| compound | system | method | remark | result |
|---|---|---|---|---|
| amorphous Si69H20N11 (ρ = 2.355 g/cm³) | - | r2SCAN meta-GGA | a learned potential made the glass | zero-frequency dielectric constant 13.261 |
| amorphous As37Te40Se23 | - | r2SCAN+rVV10 | a learned potential made the glass | high-frequency dielectric constant ε∞ 13.4; zero-frequency dielectric constant 22.1 |
| amorphous 35.5ZrO2–32.3TiO2–24.7HfO2–7.5Al2O3 (mol%) | - | r2SCAN+rVV10 | a learned potential made the glass; this method failed its lab check; its conductivities tend to be low | AF thermal conductivity at 600 K 1.17 W m-1 K-1 |
| amorphous Al68Ti20Si12 oxide | - | r2SCAN meta-GGA | a learned potential made the glass | zero-frequency dielectric constant 11.157 |
| amorphous 60ZnO–40SnO2 (mol%) | - | r2SCAN+rVV10 | a learned potential made the glass | high-frequency dielectric constant ε∞ 4.34; zero-frequency dielectric constant 15.2 |
| amorphous 62Al2O3–38Lu2O3 (mol%) | - | r2SCAN+rVV10 | a learned potential made the glass; this method failed its lab check; its conductivities tend to be low | AF thermal conductivity at 600 K 0.997 W m-1 K-1 |
| amorphous Fe84B16 | - | r2SCAN meta-GGA | a learned potential made the glass | harmonic cV at 100 K 0.236 J g⁻¹ K⁻¹; harmonic cV at 150 K 0.333 J g⁻¹ K⁻¹; harmonic cV at 200 K 0.390 J g⁻¹ K⁻¹; harmonic cV at 250 K 0.424 J g⁻¹ K⁻¹; harmonic cV at room temperature 0.447 J g⁻¹ K⁻¹; harmonic cV at 400 K 0.473 J g⁻¹ K⁻¹ |
| amorphous 50Ta2O5–50Y2O3 (mol%) | - | r2SCAN+rVV10 | a learned potential made the glass | density ρ 6.90 g/cm3 |
| amorphous Ge38S38Te24 | - | r2SCAN meta-GGA | a learned potential made the glass | zero-frequency dielectric constant 12.265 |
| amorphous La20Al20O60 | titanium at an interstitial site | HSE06 hybrid DFT | this method failed its lab check; a learned potential made the glass | site-to-site spread (1σ) of the (+3/0) transition level above the valence band maximum 0.09 eV |
| amorphous C45Si26H22N7 (ρ = 2.226 g/cm³) | - | r2SCAN+rVV10 | a learned potential made the glass | pressure P -0.9 GPa |
| amorphous Ge7Se93 | - | r2SCAN with HSE06's shift | a learned potential made the glass | index of refraction at 1550 nm 2.561 |
| amorphous 58ZrO2–30TiO2–12SiO2 (mol%) | - | r2SCAN+rVV10 | a learned potential made the glass | high-frequency dielectric constant ε∞ 4.64; zero-frequency dielectric constant 21.1 |
| amorphous Si53Ca47 oxynitride with 16% N | - | r2SCAN+rVV10 | a learned potential made the glass | harmonic cV at 100 K 0.278 J g⁻¹ K⁻¹; harmonic cV at 150 K 0.432 J g⁻¹ K⁻¹; harmonic cV at 200 K 0.553 J g⁻¹ K⁻¹; harmonic cV at 250 K 0.648 J g⁻¹ K⁻¹; harmonic cV at room temperature 0.723 J g⁻¹ K⁻¹; harmonic cV at 400 K 0.830 J g⁻¹ K⁻¹ |
| amorphous C84H16 (ρ = 2.822 g/cm³) | - | r2SCAN+rVV10 | a learned potential made the glass; the glass is under strong stress; this method failed its lab check; its conductivities tend to be low | AF thermal conductivity at 100 K 0.436 W m-1 K-1; AF thermal conductivity at 150 K 0.845 W m-1 K-1; AF thermal conductivity at 200 K 1.26 W m-1 K-1; AF thermal conductivity at 250 K 1.65 W m-1 K-1; AF thermal conductivity at 400 K 2.50 W m-1 K-1; AF thermal conductivity at 500 K 2.85 W m-1 K-1 |
| amorphous W51B36Zr13 | - | r2SCAN meta-GGA | a learned potential made the glass | ρ (Kubo-Greenwood, 300 K) 198 micro-ohm cm |
| amorphous Hf16.67Si16.67O66.67 | missing oxygen atom, mean over sites, Fermi level at the valence band's top, against O2 molecules | HSE06 hybrid DFT | this method failed its lab check; a learned potential made the glass | formation energy of the defect with charge +2 -1.65 eV; formation energy of the defect with charge +1 2.51 eV; formation energy of the defect with charge 0 5.40 eV; formation energy of the defect with charge -1 10.86 eV; formation energy of the defect with charge -2 16.23 eV |
| amorphous La40O60 | thallium dopant on a lanthanum site, mean over sites | HSE06 hybrid DFT | this method failed its lab check; a learned potential made the glass | Anderson effective correlation energy U for the -1 charge state -0.96 eV |
| amorphous Si80B20 oxide | - | r2SCAN with HSE06's shift | a learned potential made the glass | calculated Tauc band gap 8.198 eV; index of refraction at 633 nm 1.464 |
| amorphous Si47C30N17H6 (ρ = 2.497 g/cm³) | - | r2SCAN+rVV10 | a learned potential made the glass | harmonic cV at 500 K 1.03 J g⁻¹ K⁻¹; harmonic cV at 600 K 1.09 J g⁻¹ K⁻¹ |
| amorphous La58Sr42 oxide | - | r2SCAN+rVV10 | a learned potential made the glass; this method failed its lab check; its conductivities tend to be low | AF thermal conductivity at 600 K 0.752 W m-1 K-1 |
| amorphous Si57C37H6 (ρ = 2.329 g/cm³) | - | r2SCAN with HSE06's shift | a learned potential made the glass; this method failed a lab check: refractive index | index of refraction at 633 nm 3.101 |
| amorphous 50SnO2–23.9ZnO–8.7In2O3–17.4WO3 (mol%) | - | r2SCAN with HSE06's shift | a learned potential made the glass | calculated Tauc band gap 3.178 eV; index of refraction at 633 nm 2.055 |
| amorphous Ge36Se45Te19 | - | r2SCAN+rVV10 | a learned potential made the glass | density ρ 4.699 g/cm3; Young's modulus 20.768 GPa; mean coordination 2.730; avg. bond length 2.471 angstrom; formation energy E_f -0.121 eV atom⁻¹ |
| amorphous Ge33.33O66.67 | rhodium dopant on a germanium site, mean over sites, Fermi level at the valence band's top, against fcc Rh and Ge | r2SCAN meta-GGA | the same calculation in HSE06 failed its lab check; a learned potential made the glass | formation energy of the defect with charge +1 4.13 eV; formation energy of the defect with charge 0 5.12 eV; formation energy of the defect with charge -1 7.77 eV; formation energy of the defect with charge -2 11.94 eV |
| amorphous Ge20Se8Te72 | - | r2SCAN+rVV10 | a learned potential made the glass; this method failed its lab check; its conductivities tend to be low | thermal conductivity at room temperature from Allen-Feldman theory 0.128 W m-1 K-1; thermal diffusivity α at room temperature 0.111 mm²/s |
| amorphous Hf80Y20 oxynitride with 47% N | - | r2SCAN with HSE06's shift | a learned potential made the glass | calculated Tauc band gap 3.274 eV; index of refraction at 633 nm 2.415 |
| amorphous 65.3In2O3–34.7ZnO (mol%) | - | r2SCAN+rVV10 | a learned potential made the glass | harmonic cV at 100 K 0.174 J g⁻¹ K⁻¹; harmonic cV at 150 K 0.251 J g⁻¹ K⁻¹; harmonic cV at 200 K 0.309 J g⁻¹ K⁻¹; harmonic cV at 250 K 0.350 J g⁻¹ K⁻¹; harmonic cV at room temperature 0.378 J g⁻¹ K⁻¹; harmonic cV at 400 K 0.413 J g⁻¹ K⁻¹ |
| amorphous Fe39B33Co28 | - | r2SCAN meta-GGA | a learned potential made the glass | density ρ 7.42 g/cm3 |
| amorphous Zr50Hf30La20 oxide | - | r2SCAN+rVV10 | a learned potential made the glass; this method failed its lab check; its conductivities tend to be low | AF thermal conductivity at 600 K 1.01 W m-1 K-1 |
| amorphous 44.4ZrO2–32.1HfO2–14.2Al2O3–9.3Y2O3 (mol%) | - | r2SCAN+rVV10 | a learned potential made the glass | Born effective charge averaged over Al atoms 2.94 e; Born effective charge averaged over Hf atoms 4.90 e; Born effective charge averaged over O atoms -2.38 e; Born effective charge averaged over Y atoms 3.88 e; Born effective charge averaged over Zr atoms 4.89 e |
| amorphous Ge26Se61S13 | - | r2SCAN+rVV10 | a learned potential made the glass; this method failed its lab check; its conductivities tend to be low | AF thermal conductivity at 100 K 0.119 W m-1 K-1; AF thermal conductivity at 150 K 0.127 W m-1 K-1; AF thermal conductivity at 200 K 0.131 W m-1 K-1; AF thermal conductivity at 250 K 0.133 W m-1 K-1; AF thermal conductivity at 400 K 0.135 W m-1 K-1; AF thermal conductivity at 500 K 0.136 W m-1 K-1 |